Computed values

Within GGA-PBEsol, SrPaN2 (P63/mmc) is found to have a logarithmically averaged phonon energy ħω_log of 22.3 meV and a product λ⟨ω²⟩ of EPC constant and mean square phonon frequency of 276 meV².
Zr$_{3}$Zn (P4/mmm) was studied in GGA-PBEsol, where its logarithmically averaged phonon energy ħω_log equals 11.2 meV, its defect-free London length λ$_{L}$ equals 58 nm, its ξ$_{0}$ (clean limit) equals 66 nm, its superconducting gap variation over the Fermi surface equals 28 % and its product λ⟨ω²⟩ of EPC constant and mean square phonon frequency equals 164 meV².
Ti$_{4}$GaN$_{2}$H (P3m1) was studied in GGA-PBEsol, where its logarithmically averaged phonon energy ħω_log equals 30.6 meV and its product λ⟨ω²⟩ of EPC constant and mean square phonon frequency equals 538 meV².
Within GGA-PBEsol, TiNb2B2 (P4/mbm) is found to have a logarithmically averaged phonon energy ħω_log of 30.9 meV, a defect-free London length λ$_{L}$ of 52 nm, a ξ$_{0}$ (clean limit) of 835 nm and a product λ⟨ω²⟩ of EPC constant and mean square phonon frequency of 527 meV².
Pb$_{4}$AsSe$_{3}$ (R-3m) was studied in GGA-PBEsol, where its logarithmically averaged phonon energy ħω_log equals 8.3 meV, its defect-free London length λ$_{L}$ equals 83 nm, its ξ$_{0}$ (clean limit) equals 98 nm, its superconducting gap variation over the Fermi surface equals 37 % and its product λ⟨ω²⟩ of EPC constant and mean square phonon frequency equals 84 meV².
LiNb$_{2}$B$_{2}$ (P4/mbm) was studied in GGA-PBEsol, where its logarithmically averaged phonon energy ħω_log equals 28.2 meV, its defect-free London length λ$_{L}$ equals 69 nm, its ξ$_{0}$ (clean limit) equals 103 nm, its superconducting gap variation over the Fermi surface equals 51 % and its product λ⟨ω²⟩ of EPC constant and mean square phonon frequency equals 817 meV².
GaAl (P6$_{3}$/mmc) was studied in GGA-PBEsol, where its logarithmically averaged phonon energy ħω_log equals 12.5 meV, its defect-free London length λ$_{L}$ equals 24 nm, its ξ$_{0}$ (clean limit) equals 252 nm, its superconducting gap variation over the Fermi surface equals 28 % and its product λ⟨ω²⟩ of EPC constant and mean square phonon frequency equals 234 meV².
Within GGA-PBEsol, Li$_{2}$RhGe (F-43m) is found to have a logarithmically averaged phonon energy ħω_log of 14.9 meV, a defect-free London length λ$_{L}$ of 35 nm, a ξ$_{0}$ (clean limit) of 1043 nm and a product λ⟨ω²⟩ of EPC constant and mean square phonon frequency of 225 meV².
RuB (P-6m2) was studied in GGA-PBEsol, where its logarithmically averaged phonon energy ħω_log equals 34.6 meV and its product λ⟨ω²⟩ of EPC constant and mean square phonon frequency equals 410 meV².
Within GGA-PBEsol, SrGa (Cmcm) is found to have a logarithmically averaged phonon energy ħω_log of 9.0 meV, a defect-free London length λ$_{L}$ of 84 nm, a ξ$_{0}$ (clean limit) of 284 nm, a superconducting gap variation over the Fermi surface of 85 % and a product λ⟨ω²⟩ of EPC constant and mean square phonon frequency of 68 meV².
Within GGA-PBEsol, Na$_{2}$PtAg$_{3}$ (R-3m) is found to have a logarithmically averaged phonon energy ħω_log of 9.9 meV and a product λ⟨ω²⟩ of EPC constant and mean square phonon frequency of 24 meV².
Within GGA-PBEsol, Tc3Al (P63/mmc) is found to have a logarithmically averaged phonon energy ħω_log of 15.7 meV, a defect-free London length λ$_{L}$ of 52 nm, a ξ$_{0}$ (clean limit) of 15 nm, a superconducting gap variation over the Fermi surface of 46 % and a product λ⟨ω²⟩ of EPC constant and mean square phonon frequency of 390 meV².
LaRhIn$_{5}$ (P4/mmm) was studied in GGA-PBEsol, where its logarithmically averaged phonon energy ħω_log equals 11.4 meV and its product λ⟨ω²⟩ of EPC constant and mean square phonon frequency equals 43 meV².
Tc$_{2}$BeSi$_{2}$ (I4/mmm) was studied in GGA-PBEsol, where its logarithmically averaged phonon energy ħω_log equals 16.0 meV, its defect-free London length λ$_{L}$ equals 63 nm, its ξ$_{0}$ (clean limit) equals 7 nm, its superconducting gap variation over the Fermi surface equals 65 % and its product λ⟨ω²⟩ of EPC constant and mean square phonon frequency equals 674 meV².
Within GGA-PBEsol, Li$_{5}$Ge$_{2}$ (R-3m) is found to have a logarithmically averaged phonon energy ħω_log of 19.3 meV and a product λ⟨ω²⟩ of EPC constant and mean square phonon frequency of 200 meV².
Tc2PdAl2 (I4/mmm) was studied in GGA-PBEsol, where its logarithmically averaged phonon energy ħω_log equals 21.5 meV and its product λ⟨ω²⟩ of EPC constant and mean square phonon frequency equals 169 meV².
Within GGA-PBEsol, ThZnGa (P-6m2) is found to have a logarithmically averaged phonon energy ħω_log of 9.4 meV, a defect-free London length λ$_{L}$ of 62 nm, a ξ$_{0}$ (clean limit) of 103 nm, a superconducting gap variation over the Fermi surface of 42 % and a product λ⟨ω²⟩ of EPC constant and mean square phonon frequency of 96 meV².
TiTaRu2 (R-3m) was studied in r²SCAN, where its logarithmically averaged phonon energy ħω_log equals 16.1 meV, its clean-limit London penetration depth (r2SCAN) equals 57 nm, its clean-limit coherence length (r2SCAN) equals 33 nm, its spread of SC gap Δ(k) over the FS, r2SCAN equals 54 % and its r2SCAN product λ⟨ω²⟩ of EPC constant and mean square phonon frequency equals 283 meV².
InPo (Fm-3m) was studied in GGA-PBEsol, where its logarithmically averaged phonon energy ħω_log equals 6.1 meV, its defect-free London length λ$_{L}$ equals 36 nm, its ξ$_{0}$ (clean limit) equals 599 nm, its superconducting gap variation over the Fermi surface equals 24 % and its product λ⟨ω²⟩ of EPC constant and mean square phonon frequency equals 40 meV².
Mg$_{6}$AuPb$_{2}$ (P-62m) was studied in GGA-PBEsol, where its logarithmically averaged phonon energy ħω_log equals 9.0 meV, its defect-free London length λ$_{L}$ equals 49 nm, its ξ$_{0}$ (clean limit) equals 6014 nm and its product λ⟨ω²⟩ of EPC constant and mean square phonon frequency equals 94 meV².
titanium phosphide (P6$_{3}$/mmc) was studied in GGA-PBEsol, where its logarithmically averaged phonon energy ħω_log equals 26.4 meV, its defect-free London length λ$_{L}$ equals 59 nm, its ξ$_{0}$ (clean limit) equals 2286 nm, its product λ⟨ω²⟩ of EPC constant and mean square phonon frequency equals 329 meV² and its μ₀H_c(0 K) equals 2 mT.
Within GGA-PBEsol, Mg3B4 (Immm) is found to have a logarithmically averaged phonon energy ħω_log of 51.3 meV and a product λ⟨ω²⟩ of EPC constant and mean square phonon frequency of 1014 meV².
Within GGA-PBEsol, pyrite-type rhodium disulfide is found to have a logarithmically averaged phonon energy ħω_log of 17.8 meV, a defect-free London length λ$_{L}$ of 74 nm, a ξ$_{0}$ (clean limit) of 8 nm, a superconducting gap variation over the Fermi surface of 58 % and a product λ⟨ω²⟩ of EPC constant and mean square phonon frequency of 676 meV².
B2 MgAg was studied in GGA-PBEsol, where its logarithmically averaged phonon energy ħω_log equals 12.2 meV and its product λ⟨ω²⟩ of EPC constant and mean square phonon frequency equals 72 meV².
Within GGA-PBEsol, RaAcPtAu$_{3}$ (P3m1) is found to have a logarithmically averaged phonon energy ħω_log of 4.8 meV, a defect-free London length λ$_{L}$ of 62 nm, a ξ$_{0}$ (clean limit) of 5450 nm and a product λ⟨ω²⟩ of EPC constant and mean square phonon frequency of 19 meV².
LiOsAl$_{2}$ (Fm-3m) was studied in GGA-PBEsol, where its logarithmically averaged phonon energy ħω_log equals 16.4 meV, its defect-free London length λ$_{L}$ equals 36 nm, its ξ$_{0}$ (clean limit) equals 2765 nm and its product λ⟨ω²⟩ of EPC constant and mean square phonon frequency equals 243 meV².
BaZr$_{2}$P$_{3}$ (P-3m1) was studied in GGA-PBEsol, where its logarithmically averaged phonon energy ħω_log equals 20.5 meV, its defect-free London length λ$_{L}$ equals 65 nm, its ξ$_{0}$ (clean limit) equals 3506 nm and its product λ⟨ω²⟩ of EPC constant and mean square phonon frequency equals 230 meV².
Within GGA-PBEsol, La$_{4}$Lu (Immm) is found to have a logarithmically averaged phonon energy ħω_log of 7.0 meV, a defect-free London length λ$_{L}$ of 79 nm, a ξ$_{0}$ (clean limit) of 20 nm, a superconducting gap variation over the Fermi surface of 20 % and a product λ⟨ω²⟩ of EPC constant and mean square phonon frequency of 79 meV².
Within GGA-PBEsol, LaPtSi (P-6m2) is found to have a logarithmically averaged phonon energy ħω_log of 10.7 meV, a defect-free London length λ$_{L}$ of 68 nm, a ξ$_{0}$ (clean limit) of 26 nm, a superconducting gap variation over the Fermi surface of 40 % and a product λ⟨ω²⟩ of EPC constant and mean square phonon frequency of 254 meV².
Within GGA-PBEsol, LiZnAl$_{6}$ (Fm-3m) is found to have a logarithmically averaged phonon energy ħω_log of 21.8 meV, a defect-free London length λ$_{L}$ of 25 nm, a ξ$_{0}$ (clean limit) of 912 nm, a superconducting gap variation over the Fermi surface of 25 % and a product λ⟨ω²⟩ of EPC constant and mean square phonon frequency of 334 meV².
Mg2Cu3Zn (R-3m) was studied in GGA-PBEsol, where its logarithmically averaged phonon energy ħω_log equals 17.7 meV and its product λ⟨ω²⟩ of EPC constant and mean square phonon frequency equals 104 meV².
Ba$_{2}$BiSb$_{2}$ (Immm) was studied in GGA-PBEsol, where its logarithmically averaged phonon energy ħω_log equals 6.1 meV, its defect-free London length λ$_{L}$ equals 83 nm, its ξ$_{0}$ (clean limit) equals 48 nm, its superconducting gap variation over the Fermi surface equals 63 % and its product λ⟨ω²⟩ of EPC constant and mean square phonon frequency equals 74 meV².